Calculated properties

15R-ZnS (R3m)
functional: PBE+D4
remark: doubtful: it includes the strain energy of another functional's geometry
total energy with respect to the P63mc structure (form 1): -0.19 meV/atom

moissanite-6H (SiC), started as P63mc (form 2)
functional: WC
remark: doubtful: it includes the strain energy of another functional's geometry
total energy with respect to the P63mc structure (form 1): -0.23 meV/atom